{"compound": "Cd6SSe4Te", "space_group": "C2", "system": "(100) slab, 19.4 Å film", "method": "DFT (LDA)", "remark": "doubtful: it includes the strain energy of another functional's geometry", "surface energy [J/m²]": 0.4}